Simulation summary

* orthorhombic TiSi2 (space group Fddd), freestanding 0.43-nm-thick (001)-oriented thin film, thickness of 2 atomic layers, lattice parameters ordered a < b < c: r2SCAN (remark: this method missed its lab check on elements' work functions) Φ 3.90 eV
* pseudomorphic V overlayer on TiN(111) with a complete O layer occupying the next N lattice sites, 2-ML overlayer: r2SCAN+rVV10 (remark: an idealized termination) electron work function 3.59 eV, minimum first-layer–substrate O distance 2.11 Å, Bader atomic charge averaged over the first layer 0.65 e, magnitude of the topmost atomic layer's Hirshfeld magnetic moment per atom (spin only) 2.52 Bohr magnetons, d-band center of the top layer relative to the Fermi level 0.87 eV